HfTaC2 (#166), (10-14) surface / the study of adsorption in BEEF-vdW (on RPBE's structures) / BEEF-vdW ensemble spread of the H* binding energy: 0.11 eV
La3Ta2P2N4 (#139), (001) surface / the study of adsorption in BEEF-vdW (on RPBE's structures) / BEEF-vdW ensemble spread of the H* binding energy: 0.05 eV
Lu2AuHg (#225), (110) surface / the study of adsorption in BEEF-vdW (on RPBE's structures) / BEEF-vdW ensemble spread of the H* binding energy: 0.09 eV / BEEF-vdW uncertainty in the adsorption energy of CO: 0.20 eV / BEEF-vdW ensemble spread of the difference between the H* and CO* binding energies: 0.14 eV
ScRhZn (Cmcm), (130) surface / the study of adsorption in BEEF-vdW (on RPBE's structures) / BEEF-vdW ensemble spread of the H* binding energy: 0.05 eV / BEEF-vdW uncertainty in the adsorption energy of CO: 0.22 eV / BEEF-vdW ensemble spread of the difference between the H* and CO* binding energies: 0.21 eV
Ni3Si2 (#63), (100) surface / the study of adsorption in BEEF-vdW (on RPBE's structures) / BEEF-vdW ensemble spread of the H* binding energy: 0.10 eV / BEEF-vdW ensemble spread of the S* binding energy: 0.28 eV / σ_BEEF-vdW(ΔE_ads(H) − ΔE_ads(S)): 0.22 eV
Mg2Hg (#62), (210) surface / the study of adsorption in BEEF-vdW (on RPBE's structures) / BEEF-vdW ensemble spread of the H* binding energy: 0.18 eV / BEEF-vdW uncertainty in the adsorption energy of CO: 0.11 eV / BEEF-vdW ensemble spread of the difference between the H* and CO* binding energies: 0.16 eV
Ru5Ir7 (#8), (31-3) surface / the study of adsorption in BEEF-vdW (on RPBE's structures) / BEEF-vdW ensemble spread of the H* binding energy: 0.09 eV / BEEF-vdW ensemble spread of the S* binding energy: 0.23 eV / σ_BEEF-vdW(ΔE_ads(H) − ΔE_ads(S)): 0.17 eV
triclinic copper tungstate (#2), (001) surface / the study of adsorption in BEEF-vdW (on RPBE's structures) / BEEF-vdW ensemble spread of the H* binding energy: 0.21 eV / BEEF-vdW ensemble spread of the Cl* binding energy: 0.21 eV / σ_BEEF-vdW(ΔE_ads(H) − ΔE_ads(Cl)): 0.38 eV
Ti8Nb2CrSb5 (#97), (100) surface / the study of adsorption in BEEF-vdW (on RPBE's structures) / BEEF-vdW ensemble spread of the H* binding energy: 0.10 eV / BEEF-vdW uncertainty in the adsorption energy of OH: 0.25 eV / BEEF-vdW ensemble spread of the difference between the H* and OH* binding energies: 0.16 eV
Hf3Zn11 (#65), (010) surface, slab: large / the study of adsorption in BEEF-vdW (on RPBE's structures) / BEEF-vdW ensemble spread of the H* binding energy: 0.10 eV / BEEF-vdW ensemble spread of the N* binding energy: 0.32 eV / σ_BEEF-vdW(ΔE_ads(H) − ΔE_ads(N)): 0.29 eV
Hf2TaRu5B2 (#127), (100) surface / the study of adsorption in BEEF-vdW (on RPBE's structures) / BEEF-vdW ensemble spread of the H* binding energy: 0.05 eV
La2NiP (#11), (100) surface, slab: large / the study of adsorption in BEEF-vdW (on RPBE's structures) / BEEF-vdW ensemble spread of the H* binding energy: 0.08 eV / BEEF-vdW ensemble spread of the S* binding energy: 0.19 eV / σ_BEEF-vdW(ΔE_ads(H) − ΔE_ads(S)): 0.18 eV
CaZr2Ir2 (#139), (001) surface / the study of adsorption in BEEF-vdW (on RPBE's structures) / BEEF-vdW ensemble spread of the H* binding energy: 0.06 eV
Pt7ZnGe2 (#139), (001) surface / the study of adsorption in BEEF-vdW (on RPBE's structures) / BEEF-vdW ensemble spread of the H* binding energy: 0.12 eV / BEEF-vdW uncertainty in the adsorption energy of OOH: 0.24 eV / BEEF-vdW ensemble spread of the difference between the H* and OOH* binding energies: 0.25 eV
kingstonite (Rh3S4), (100) surface / the study of adsorption in BEEF-vdW (on RPBE's structures) / BEEF-vdW ensemble spread of the H* binding energy: 0.07 eV / BEEF-vdW uncertainty in the adsorption energy of CO: 0.15 eV / BEEF-vdW ensemble spread of the difference between the H* and CO* binding energies: 0.15 eV
Sc5Rh4Si10 (P4/mbm), (110) surface / the study of adsorption in BEEF-vdW (on RPBE's structures) / BEEF-vdW ensemble spread of the H* binding energy: 0.12 eV / BEEF-vdW uncertainty in the adsorption energy of CO: 0.18 eV / BEEF-vdW ensemble spread of the difference between the H* and CO* binding energies: 0.15 eV
Hf2Ti2N3 (#12), (31-1) surface / the study of adsorption in BEEF-vdW (on RPBE's structures) / BEEF-vdW ensemble spread of the H* binding energy: 0.13 eV